First-principles data

formula	case	functional	remark	std. dev. of E$_{form}$ over void-side sites for two hydroxyls at q = 0 [eV]
extra H₂O molecule, whole or dissociated into two OH groups, in amorphous In-Zn oxide (In:Zn = 1:3)	Fermi level at the conduction band minimum, against water vapour	HISS	a learned potential made the glass; not checked against measurements, and a related check on crystals missed; without dispersion	0.32